Calculated properties

Calculations on a barium substitutional on molybdenum (BaMo) in 3R-MoS2 (R3m) with DD-RSH-CAM (remark: a charge may not be stable; a further charge may be stable) yield a lowest stable charge state of -2 e.

Calculations on an iridium substitutional on aluminum (IrAl) in Ga3AlP4 (P-43m) (an ordered alloy) with r2SCAN with HSE06 band edges (remark: a charge may not be stable; a further charge may be stable) yield a lowest stable charge state of -2 e.

With r2SCAN with HSE06 band edges, we obtain for a palladium substitutional on silicon (PdSi) in zircon (ZrSiO4) a lowest stable charge state of -4 e.

With DD-RSH-CAM, we obtain for Na on Al's site in GaAl3P4 (P-43m) (an ordered alloy) a lowest stable charge state of -2 e.

Calculations on interstitial Ag in MgAl2O4 spinel (Fd-3m) with DD-RSH-CAM (remark: a lower state may be missing; a further charge may be stable; this method missed its lab check) yield a lowest stable charge state of -1 e.

With DFT-HSE06, we obtain for an iridium substitutional on titanium (IrTi) in Pb2ZrTiO6 (R3m) a lowest stable charge state of -5 e.

Calculations on Sn on Sb's site in Al8SbAs7 (F-43m) (an ordered alloy) with DFT-HSE06 (remark: a lower state may be missing; a further charge may be stable; not checked against measurements) yield a lowest stable charge state of -1 e.

Calculations on interstitial carbon (C(i)) in HfZrO4 (P-1) (an ordered alloy) with DD-RSH-CAM (remark: a lower state may be missing; a further charge may be stable; this method missed its lab check) yield a lowest stable charge state of -2 e.

With DFT-HSE06, we obtain for interstitial silver (Ag(i)) in B4C (Cm) (remark: a lower state may be missing; the guest may have taken a host atom's site; this method missed its lab check) a lowest stable charge state of -3 e.

Calculations on a bismuth substitutional on selenium (BiSe) in orthorhombic Sb2Se3 (on the 4c site with 3 Sb neighbours at a mean 2.87 Å) with r2SCAN+rVV10 with HSE06 band edges (remark: a further charge may be stable; this method missed its lab check) yield a lowest stable charge state of -1 e.

With DD-RSH-CAM, we obtain for Bi on Al's site in AlSb (F-43m) a lowest stable charge state of 0.00 e.

Calculations on a palladium substitutional on zinc (PdZn) in MgZnSe2 (P-4m2) (an ordered alloy) with DFT-HSE06 (remark: a charge may not be stable) yield a lowest stable charge state of -2 e.